DFT results

Formula & Space group & Method & DOS near E$_F$ (about ±0.4 eV) [states/eV per atom] \\
\hline
Hf$_6$FeNi & C2/m & r²SCAN+rVV10 & 0.979 \\